Computed values

compound; space group; case; functional; remark; result; measured
SiO2 (silicon dioxide); P6_322; -; hybrid DFT (HSE06); -; computed E_g 7.30 eV; SiO2 (quartz, P3121): band gap = 9.0 eV (approximate)
Al4NP3; Amm2; at 4 GPa; DFT (r2SCAN); -; "lattice constant a 3.621 Å; cell parameter along the b axis 7.301 Å; cell length c 10.24 Å; ρ 2.637 g/cm3; average nearest-neighbor distance 2.121 Å; shortest Al–neighbor distance in the first coordination shell 1.951 Å"; -
Cs2TeS2; Cmc21; -; vdW-DF-cx; -; atomic volume 34.4 Å3/atom; -
AlInMgTe4; I-4; -; DFT (r2SCAN); without LO-TO splitting; highest-frequency Γ mode without LO–TO splitting 313 cm⁻¹; -